First-principles data

Within r2SCAN meta-GGA, hexagonal Sc3CoCu2Al3 (P-62m) is found to have a formation energy from the elements of -0.47 eV/atom.
Within GGA-PBEsol, orthorhombic PtNiCuAl (Pmmm) is found to have a formation energy from the elements of -0.58 eV/atom.